DFT results

| Crystal | Symmetry | System | Functional | Remark | Result |
|---|---|---|---|---|---|
| tetragonal Ca4PdAg | P4/mcc, No. 124 | (101) face, 9.5 Å film | DFT-HSE06 | - | density of states within about 0.2 eV of the Fermi level 0.543 states/eV per atom |
| rhombohedral Sc4AgCu2Ga | R-3m, No. 166 | (10-10) face, 6.7 Å film | DFT-HSE06 | doubtful: it includes the strain energy of another functional's geometry | surface energy 1.48 J/m² |
| Y4Sb3Bi | Pm-3m | neutral Sb-on-Bi antisite, 32-atom cell, from the pure elements | r2SCAN+rVV10 | - | defect formation energy -0.57 eV |
| trigonal RbKSn2Bi2 | P3m1, No. 156 | neutral bismuth self-interstitial, 24-atom cell | TASK | - | calculated widest gap near the Fermi level 0.321 eV; calculated gap between filled and empty levels 0.000 eV |
| Mo | - | (001) film, about 8 Å thick, with Fe for the outermost Mo | DFT-HSE06 | - | net moment 0.41 μB per atom |
| tetragonal HfTiV2Ge2 | I4mm, No. 107 | tantalum dopant on a vanadium site, 1 in 10 | SCAN+rVV10 | - | density of states within about 0.4 eV of the Fermi level 0.554 states/eV per atom |
| orthorhombic NbCo | Pnma, No. 62 | (001) face, 5.0 Å film | DFT (LDA) | - | work function 3.90 eV |
| Ta3Mo5 | I4/mmm | (100) surface, 6.7 Å film | DFT-PBEsol | - | work function 4.76 eV |
| CoPt3Ni3 | - | (010) film, about 7 Å thick (on the ordered crystal's own axes) | DFT-PBEsol | - | density of states within about 0.2 eV of the Fermi level 1.423 states/eV per atom; spin polarisation near the Fermi level -59.15 %; largest spin moment on one atom 1.987 μB |
| monoclinic Cs4LiAg3Ti2Te8 | C2, No. 5 | - | vdW-DF-C09 | doubtful: it includes the strain energy of another functional's geometry | energy of mixing from Cs2Li2TiTe4 and Cs2Ag2TiTe4 in the C222 structure 0.637 meV/atom |
| Zr2CoGe2 | C2/m | (010) surface, 5.9 Å film | DFT-PBEsol | - | work function 4.23 eV |
| orthorhombic RbHg2InTe4 | I222, No. 23 | (010) face, 13.2 Å film | DFT (LDA) | - | calculated smallest direct gap 1.546 eV |
| ScZn3AlO6 | R3m | - | DFT-HSE06 | - | calculated widest gap near the Fermi level 3.886 eV; calculated gap between filled and empty levels 3.886 eV |
| trigonal CdZn7S6Te2 | P3m1, No. 156 | neutral sulfur monovacancy (site 3 of 6), 48-atom cell, from the pure elements | DFT (LDA) | doubtful: it includes the strain energy of another functional's geometry | defect formation energy 4.00 eV |
| monoclinic Ca5ZnO6 | C2/m, No. 12 | (010) face, 10.0 Å film | DFT-PBEsol | - | ionization potential 3.48 eV |
| monoclinic Sc5ZrSb6 | C2/m, No. 12 | (010) face, 18.4 Å film | DFT-PBEsol | - | surface energy 1.16 J/m² |
| orthorhombic Sn2Ge8SeS5Te4 | Amm2, No. 38 | - | DFT-r2SCAN | doubtful: the cell and its end members may not have kept one structure | energy of mixing from SnGe4Se3Te2 and SnGe4S3Te2 in the I4mm structure -1.049 meV/atom |
| Ba6GaSb2 | P31m | neutral O interstitial, 27-atom cell, from the pure elements | SevenNet-0 (machine-learned potential) | - | defect formation energy -4.24 eV |
| orthorhombic InTeS | Cmcm, No. 63 | bismuth dopant on a tellurium site, 1 in 12 | r2SCAN+D4+SOC | - | density of states within about 0.4 eV of the Fermi level 0.184 states/eV per atom |
| tetragonal Ru2Ni3CuAl6 | P4mm, No. 99 | neutral ruthenium monovacancy (site 1 of 2), 48-atom cell, from the pure elements | DFT-HSE06 | doubtful: it includes the strain energy of another functional's geometry | defect formation energy 1.81 eV |
| BaCaSn | - | (001) film, about 10 Å thick | rVV10 | - | ionization potential 2.65 eV |
| orthorhombic HfIrSn | Pnma, No. 62 | - | SCAN | doubtful: it includes the strain energy of another functional's geometry | energy of formation -0.61 eV per atom |
| Mg2ZnO3 | - | (001) film, about 13 Å thick ({100} on the underlying cubic axes), with Cu for the outermost Zn | DFT (LDA) | - | density of states within about 0.2 eV of the Fermi level 0.402 states/eV per atom |
| hexagonal HfPdNiAl | P-6m2, No. 187 | (11-20) face, 10.4 Å film | HISS | doubtful: it includes the strain energy of another functional's geometry | surface energy 2.11 J/m² |